Calculated properties

Q: What does GGA-PBEsol give for perovskite BaZrO3 with 1 Zr vacancy and 2 O vacancies in 8 formula units (lowest arrangement found, stress-free, space group Pm) (remark: not checked against measurements; its symmetry isn't settled)?
A: The lowest zone-center optical phonon (37-atom cell, no LO-TO splitting) is 17 cm-1 and the highest zone-center optical phonon (37-atom cell, no LO-TO splitting) is 782 cm-1.

Q: What does r2SCAN+rVV10 give for the reaction SnH3* → SnH2* + H* (decomposition of an adsorbed fragment; the group's H moves to a surface Si atom that is three or more bonds from its site, and its Sn atom bonds to a surface Si atom that is two bonds from its site) at the two atoms of one dimer (Si-SnH3 and Si-H) on otherwise clean Si0.5Ge0.5(001)-2×1, strained to the lattice of Si (−2.0%) (2.36 nm² cell) (remark: not checked against measurements; a state with two lone dangling bonds may have a lower, spin-polarized form; one random arrangement of the alloy)?
A: The reaction energy is -1.13 eV.

Task: estimate the LDA result for La/V co-substituted Pca2₁ ZrO2 (La on 3.12% of cation sites, V on 3.12% of cation sites) (zero stress, one Zr30LaVO64 special quasirandom structure (SQS)).
Answer: mean static permittivity (at fixed strain) 28.7, static permittivity along the long axis a (at fixed strain) 25.1, static permittivity along b (at fixed strain) 30.3 and static permittivity along the polar axis c (at fixed strain) 30.6

Q: What does HSE06-D3(BJ)//r2SCAN+rVV10 give for the ligand transfer F* + Al(C2H5)3 → C2H5* + AlF(C2H5)2, which hands C2H5 to a top In atom (originally bonded to 6 F) on InF3(01-12) (1.17 nm² cell) (remark: not checked against measurements)?
A: The adsorption energy before reaction (negative if bound) is -2.29 eV, the reaction energy (from the separated reactants to the separated products) is -0.66 eV, the reaction energy (from the separated reactants to the adsorbed products, before desorption) is -2.26 eV, the desorption energy of the gaseous product is 1.60 eV and the reaction energy (from the separated reactants to the separated products, in the surface's lowest form found) is -0.74 eV.

Task: estimate the r2SCAN+rVV10 result for the band of the rock of CH3 bonded to Ga (the higher in wavenumber of 2 such; one mode per cell) at the reacting site after the step GaMe3 → GaMe2* + Me* on bare Ru(0001) (1.0 nm² cell) (remark: not checked against measurements; the product may have lower forms).
Answer: infrared intensity (per cell, field normal to the surface) 31 km/mol

Task: estimate the r2SCAN molecular dynamics result for one impact of a neutral 50 eV Ar atom on bare a-Al2O3 (normal incidence, impact line 0.79 Å from an O atom 0.6 Å below the top and 0.88 Å from an Al atom 1.2 Å below the top, slab at 0 K, at peak force on the projectile) (remark: one trajectory, not a mean; a learned potential made the glass).
Answer: force on the projectile 54.4 eV/Å, distance from the projectile to the nearest Al atom 1.46 Å, depth of the projectile (below the host's highest atom, negative above it) 0.06 Å and kinetic energy of the projectile 14.11 eV

Q: What does HSE06-D3(BJ)//r2SCAN+rVV10 give for the reaction N-Al(NH2)(OiPr)* + NH3 → N-Al(NH2)2* + iPrOH (co-reactant's ligand exchange; following N-H* + AlMe2(OiPr) → N-AlMe(OiPr)* + CH4 and then N-AlMe(OiPr)* + NH3 → N-Al(NH2)(OiPr)* + CH4; the grafted Al is bonded to one N and two NH2 of the surface) on β-Si3N4(0001) with respective NH2 and NH surface densities of 6.0 and 6.0 nm⁻² (simulation cell of area 1.50 nm²) (remark: not checked against measurements)?
A: The reaction energy (from the separated reactants to the separated products) is 0.93 eV, the reaction energy (from the separated reactants to the separated products, at the best site found) is 0.76 eV, the reaction energy (from the separated reactants to the adsorbed products, before desorption) is 0.16 eV and the desorption energy of the gaseous product is 0.77 eV.

Task: estimate the LC-ωPBE-D3(BJ)/SMD//B3LYP-D4 with no outer waters result for the solution equilibrium [Ce(H2O)8]^3+ + C2H6O2 <=> [Ce(C2H6O2)(H2O)6]^3+ + 2 H2O with water as the solvent (ligand, in any protonation state: ethylene glycol) (remark: the same calculation in ωB97M-V/SMD missed its lab check; the method's mean absolute error on like measurements is 10.4 log units).
Answer: log10 of the binding constant at 25 °C 0.6

Q: What does harmonic transition-state theory on optB88-vdW//rev-vdW-DF2 give for the reaction Sc(N(CH3)2)3* → Sc(CH3NCH2)(N(CH3)2)2* + H* on Al/Sc-terminated Al3Sc(111) precovered with 10.3 Sc per nm² (2.03 nm² cell) (remark: the same calculation in rev-vdW-DF2 missed its lab check on clean surfaces' barriers; the program warned about an electronic state; may be too fast, as any rise to the separated fragments isn't counted)?
A: The log10 of the forward rate constant in s⁻¹ (200 °C) is 9.3, the log10 of the forward rate constant in s⁻¹ (300 °C) is 9.9, the log10 of the forward rate constant in s⁻¹ (400 °C) is 10.3 and the log10 of the reaction probability per collision from the gas (300 °C) is 0.0.

Task: estimate the HSE06 on r2SCAN geometries result for a Ga atom (bonded to 4 O; 3.76 Å from the defect) at interstitial H (charge -1; as a hydroxyl; nearest metals Zn at 2.5 Å, Ga at 2.6 Å, Ga at 2.6 Å, Zn at 2.7 Å and Zn at 2.9 Å) in amorphous Ga-Zn oxide (Ga:Zn = 1:1) (remark: such values missed their lab check; a learned potential made the glass; metals trap two of the electrons).
Answer: quadrupole coupling C_Q of ⁷¹Ga -16.8 MHz

Q: What does r²SCAN give for VSi2 (P6222) (C40 structure, in shear on (0001) along [-12-10], other stresses relaxed)?
A: The true shear stress (at 19.2% shear strain) is 23.8 GPa, the true shear stress (at 20.1% shear strain) is 23.9 GPa, the true shear stress (at 21% shear strain) is 23.8 GPa and the true shear stress (at 24.5% shear strain) is 9.31 GPa.

Q: What does r²SCAN give for a Ga atom (bonded to 4 O; 2.47 Å from the defect) at an O vacancy (charge +2; the missing O was bonded to 1 In and 2 Ga; nearest metals In at 1.8 Å, Ga at 2.2 Å, Ga at 2.5 Å, In at 3.2 Å and Ga at 3.5 Å) in amorphous In-Ga-Zn oxide (In:Ga:Zn = 1:4:1) (remark: such values missed their lab check; a learned potential made the glass; includes a lasting rearrangement of the glass)?
A: The quadrupole coupling C_Q of ⁷¹Ga is -14.7 MHz and the field-gradient asymmetry η is 0.86.

Q: What does r2SCAN on r2SCAN+rVV10 geometries give for a surface Pd atom (bonded to 9 Pd, and to N of the adsorbate; 0.1 Å above the adsorbate-free surface's top heavy atom; one of 2 alike) beside the adsorbed product of the step N2H4 → NHNH2* + H* (N2H4 dissociates at a bond to H) on adsorbate-free Pd(111) (0.95 nm⁻² coverage) (remark: the product may have lower forms)?
A: The Bader charge of Pd (ground state) is 0.10 e and the Bader charge of Pd (with the core hole, counting its charge) is 0.25 e.

Q: What does r2SCAN ΔSCF on r2SCAN+rVV10 geometries give for a C atom (in a molecule with no bond to the surface; bonded to N and 3 C) of intact adsorbed tBuNH2 on α-cristobalite SiO2(101) with 4.9 Q³ silanols/nm² (0.61 nm⁻² coverage) (remark: its lab check passed, but had no case like this)?
A: The core-level C 1s binding energy (from the vacuum level of the adsorbate-free surface, calibrated to one measured line) is 291.64 eV.

Q: What does HISS give for a missing oxygen atom with 2 added hydrogen atoms near the interface of SiO2 with the polar faces of Al0.25Ga0.75N (amorphous SiO2 on Al0.25Ga0.75N(0001) (metal polarity), interface 1, 1.0 Å into the SiO2) (remark: one site in one model; includes a wider rearrangement of the stack; not checked against measurements)?
A: The passivation reaction energy (negative if exothermic) exchanging atoms with H2 molecules (Fermi level at mid-gap of Al0.25Ga0.75N) is -1.31 eV.

Task: estimate the ωB97M-V//ωB97X-D3(BJ) result for the reactant complex of the gas-phase protolysis RhCl(PF3)2 + HN(CH3)2 → Rh(N(CH3)2)(PF3)2 + HCl (singlet) (remark: not checked against measurements).
Answer: enthalpy at 298 K relative to the separated reactants -167.8 kJ/mol

Q: What does r²SCAN give for Mn migration by the vacancy mechanism in IrAl (Pm-3m) (on Ir's site, paired with a vacancy of Ir)?
A: The Bader charge of Mn (at the transition state) is -1.32 e, the magnetic moment of Mn (at the transition state) is 0 μB, the relaxation volume (at the transition state) is -1.6 Å³ and the shortest Mn-Al distance (at the transition state) is 2.25 Å.

Task: estimate the r2SCAN+rVV10 result for Mg 2-mer on clean Ge(100) reconstructed p(2×2) with buckled dimers (most stable flat-lying geometry) (remark: may include a change of the surface itself; the flat form may be barely stable, or a saddle; the flat form isn't level).
Answer: shortest Mg-Mg distance within the cluster 3.50 Å, shortest distance to a surface Ge atom 2.59 Å, net Bader charge on the cluster 2.65 e, net Hirshfeld spin moment on the cluster 0.0 μB and adhesion energy against the free cluster frozen in this shape (positive if bound) 3.82 eV

Task: estimate the ωB97X-D3(BJ) result for the gas-phase protolysis SiH(CH3)2(OCH3) + CH3OH → SiH(CH3)(OCH3)2 + CH4.
Answer: Si-O distance (new bond in the first product) 1.65 Å, Si-O Mayer bond order (new bond in the first product) 1.16, Hirshfeld charge on the Si in the first product 0.46 e, H-C distance (new bond in the second product) 1.10 Å and H-C Mayer bond order (new bond in the second product) 1.00

Q: What does LAK on r2SCAN geometries give for an O atom (bonded to 3 Ga at 1.88 to 2.08 Å) in a-In-Ga-O (cation ratio In:Ga = 1:5) (quenched structure 5, no defects) (remark: such values missed their lab check; a learned potential made the glass)?
A: The quadrupole coupling C_Q of ¹⁷O is 4.08 MHz.

Task: estimate the r2SCAN on HSE06 geometries result for a tin–oxygen defect pair (Sn(Hf)–O(i)) in monoclinic hafnia (charge +1, spin 1/2, about C1 symmetry, nucleus: O with 1 O at 1.37 Å, 2 Hf at 2.16 to 2.26 Å and 1 Sn at 2.40 Å, 1.37 Å from the atom with the most spin).
Answer: quadrupole coupling eQVzz/h of ¹⁷O -15.3 MHz and net spin on the atom (in its Voronoi cell) 0.152 electrons

Q: What does HSE give for fluorine on the carbon site adjacent to vanadium on the silicon site in 4H-silicon carbide (P63mc) (4H polytype, charge +2, spin 1, on the hexagonal site of C and the quasi-cubic site of Si, about C1 symmetry, nucleus: V with 3 C at 1.99 to 2.03 Å and 1 F at 2.06 Å, part of the defect and with the most spin) (remark: transition-metal guests' couplings missed their lab check; the orbital term is left out, and may be large)?
A: The principal ⁵¹V hyperfine value (smallest in size) is -52.8 MHz, the principal ⁵¹V hyperfine value (middle in size) is -80.8 MHz, the principal ⁵¹V hyperfine value (largest in size) is -108 MHz and the core-polarization part of the isotropic ⁵¹V hyperfine coupling is -235 MHz.

Q: What does rev-vdW-DF2 give for the reaction Zr(C2H4)Cl3* → ZrCl3* + C2H4* on Al-terminated D023-ZrAl3(110) (remark: this method missed its lab check)?
A: The activation barrier from the adsorbed reactant is 1.12 eV.

Q: What does PBEsol ΔSCF on r2SCAN+rVV10 geometries give for a surface Ga atom (bonded to 4 O, and to O of the adsorbate; 2.3 Å below the adsorbate-free surface's top heavy atom) beside the adsorbed product of the step O-GaEt2* + H2O → O-GaEt(OH)* + C2H6 (earlier: GaEt3 binds at O-H and loses Et as C2H6) on amorphous InGaZnO4 surface with OH at an areal density of 6.9 nm⁻² (0.86 nm⁻² coverage) (remark: its lab check passed, but had no case like this; one small patch, and a learned potential made the glass; the surface is metastable, as it has a lower form; its calibration, in a metal, may not carry over; the product may have lower forms)?
A: The core-level Ga 2p3/2 binding energy (from the vacuum level of the adsorbate-free surface, calibrated to one measured line) is 1121.73 eV.